Computed values

crystal	symmetry	theory	result
Zr3PdAl3Si2	#189	r2SCAN meta-GGA	bare plasma frequency ωpl 2.89 eV; square root of the mean-square Fermi velocity 3.10 ×10⁵ m/s; bulk resistivity × electron mean free path 21.9 ×10⁻¹⁶ Ω m²; lowest free-carrier plasma energy 2.56 eV; largest intraband plasma frequency 3.03 eV; resistivity scaling figure of merit ρλ for the best axis 21.4 ×10⁻¹⁶ Ω m²
Mg2ZrZn9	#166	r2SCAN meta-GGA	bare plasma frequency ωpl 3.42 eV; square root of the mean-square Fermi velocity 4.18 ×10⁵ m/s; bulk resistivity × electron mean free path 19.6 ×10⁻¹⁶ Ω m²; lowest free-carrier plasma energy 2.93 eV; largest intraband plasma frequency 3.64 eV; resistivity scaling figure of merit ρλ for the best axis 17.0 ×10⁻¹⁶ Ω m²
NiNb4S8	#194	r2SCAN meta-GGA	bare plasma frequency ωpl 1.26 eV; square root of the mean-square Fermi velocity 1.84 ×10⁵ m/s; bulk resistivity × electron mean free path 61.2 ×10⁻¹⁶ Ω m²; lowest free-carrier plasma energy 0.85 eV; largest intraband plasma frequency 1.42 eV; resistivity scaling figure of merit ρλ for the best axis 49.3 ×10⁻¹⁶ Ω m²
LaCu2Ag2	#139	r2SCAN meta-GGA	bare plasma frequency ωpl 4.63 eV; square root of the mean-square Fermi velocity 6.05 ×10⁵ m/s; bulk resistivity × electron mean free path 14.8 ×10⁻¹⁶ Ω m²; lowest free-carrier plasma energy 4.43 eV; largest intraband plasma frequency 5.01 eV; resistivity scaling figure of merit ρλ for the best axis 12.5 ×10⁻¹⁶ Ω m²
La4RhSi3	#25	r2SCAN meta-GGA	bare plasma frequency ωpl 2.30 eV; square root of the mean-square Fermi velocity 2.69 ×10⁵ m/s; bulk resistivity × electron mean free path 27.7 ×10⁻¹⁶ Ω m²; lowest free-carrier plasma energy 1.20 eV; largest intraband plasma frequency 3.11 eV; resistivity scaling figure of merit ρλ for the best axis 17.0 ×10⁻¹⁶ Ω m²
In10GaSn4	I4/m	r2SCAN meta-GGA	bare plasma frequency ωpl 5.19 eV; square root of the mean-square Fermi velocity 11.3 ×10⁵ m/s; bulk resistivity × electron mean free path 22.0 ×10⁻¹⁶ Ω m²; lowest free-carrier plasma energy 5.02 eV; largest intraband plasma frequency 5.27 eV; resistivity scaling figure of merit ρλ for the best axis 21.4 ×10⁻¹⁶ Ω m²
LaScNi2	#166	r2SCAN meta-GGA	bare plasma frequency ωpl 3.90 eV; square root of the mean-square Fermi velocity 3.87 ×10⁵ m/s; bulk resistivity × electron mean free path 13.0 ×10⁻¹⁶ Ω m²; lowest free-carrier plasma energy 3.37 eV; largest intraband plasma frequency 4.14 eV; resistivity scaling figure of merit ρλ for the best axis 11.8 ×10⁻¹⁶ Ω m²
YGa3	#166	r2SCAN meta-GGA	bare plasma frequency ωpl 3.66 eV; square root of the mean-square Fermi velocity 6.04 ×10⁵ m/s; bulk resistivity × electron mean free path 24.8 ×10⁻¹⁶ Ω m²; lowest free-carrier plasma energy 3.32 eV; largest intraband plasma frequency 4.26 eV; resistivity scaling figure of merit ρλ for the best axis 20.1 ×10⁻¹⁶ Ω m²
CoCuZnGa	#99	r2SCAN meta-GGA	bare plasma frequency ωpl 5.18 eV; square root of the mean-square Fermi velocity 6.12 ×10⁵ m/s; bulk resistivity × electron mean free path 12.2 ×10⁻¹⁶ Ω m²; lowest free-carrier plasma energy 4.67 eV; largest intraband plasma frequency 5.42 eV; resistivity scaling figure of merit ρλ for the best axis 11.4 ×10⁻¹⁶ Ω m²
MnTiTe3	#148	r²SCAN+rVV10	bare plasma frequency ωpl 0.48 eV; square root of the mean-square Fermi velocity 1.81 ×10⁵ m/s; bulk resistivity × electron mean free path 479 ×10⁻¹⁶ Ω m²; lowest free-carrier plasma energy 0.30 eV; largest intraband plasma frequency 0.72 eV; resistivity scaling figure of merit ρλ for the best axis 258 ×10⁻¹⁶ Ω m²
Y2PtCuGa4	#38	r2SCAN meta-GGA	bare plasma frequency ωpl 3.32 eV; square root of the mean-square Fermi velocity 5.24 ×10⁵ m/s; bulk resistivity × electron mean free path 25.5 ×10⁻¹⁶ Ω m²; lowest free-carrier plasma energy 2.57 eV; largest intraband plasma frequency 3.80 eV; resistivity scaling figure of merit ρλ for the best axis 19.5 ×10⁻¹⁶ Ω m²
PdSbAs	#198	r2SCAN meta-GGA	bare plasma frequency ωpl 2.51 eV; square root of the mean-square Fermi velocity 4.45 ×10⁵ m/s; bulk resistivity × electron mean free path 36.9 ×10⁻¹⁶ Ω m²